Q: What does r²SCAN give for C_{O}–H_{i} in α-quartz silicon dioxide (charge +1, C1 symmetry, atom: the defect's H, with 1 C as neighbours)?
A: The maximum eigenvalue of the atom's 3×3 on-site Hessian block (all other atoms frozen) is 33.4 eV/Å², the intermediate principal value of the onsite force-constant tensor Φii (all other atoms clamped) is 3.51 eV/Å², the lowest eigenvalue of the single-atom Hessian (all other atoms frozen) is 1.42 eV/Å² and the harmonic zero-point energy difference (H minus D) is 80 meV.

Q: What does r²SCAN give for Be_{Si}–O_{i} in 4H-carborundum (space group P6_3mc, No. 186) (4H polytype, charge -2, Cs symmetry, atom: the defect's Be, with 1 O and 3 C as neighbours)?
A: The maximum eigenvalue of the atom's 3×3 on-site Hessian block (all other atoms frozen) is 22.2 eV/Å², the intermediate principal value of the onsite force-constant tensor Φii (all other atoms clamped) is 10.7 eV/Å² and the lowest eigenvalue of the single-atom Hessian (all other atoms frozen) is 10.2 eV/Å².

Task: estimate the r²SCAN result for Sn on Si's site next to interstitial H in diamond cubic Si (space group Fd-3m) (charge -1, C3v symmetry, atom: the defect's H, with 1 Si as neighbours).
Answer: maximum eigenvalue of the atom's 3×3 on-site Hessian block (all other atoms frozen) 7.00 eV/Å², intermediate principal value of the onsite force-constant tensor Φii (all other atoms clamped) 2.18 eV/Å², lowest eigenvalue of the single-atom Hessian (all other atoms frozen) 2.17 eV/Å² and harmonic zero-point energy difference (H minus D) 52 meV

Q: What does r²SCAN give for interstitial O next to interstitial O in monoclinic HfO2 (space group P21/c) (charge -2, C1 symmetry, atom: the other of the defect's two O, with 1 O and 4 Hf as neighbours)?
A: The maximum eigenvalue of the atom's 3×3 on-site Hessian block (all other atoms frozen) is 31.2 eV/Å², the intermediate principal value of the onsite force-constant tensor Φii (all other atoms clamped) is 20.8 eV/Å² and the lowest eigenvalue of the single-atom Hessian (all other atoms frozen) is 8.18 eV/Å².

Task: estimate the r²SCAN result for C_{Al}–O_{i} in α-aluminium oxide (space group R-3c, No. 167) (charge +1, C1 symmetry, atom: the defect's O, with 1 C and 1 O as neighbours).
Answer: maximum eigenvalue of the atom's 3×3 on-site Hessian block (all other atoms frozen) 35.3 eV/Å², intermediate principal value of the onsite force-constant tensor Φii (all other atoms clamped) 25.2 eV/Å² and lowest eigenvalue of the single-atom Hessian (all other atoms frozen) 8.77 eV/Å²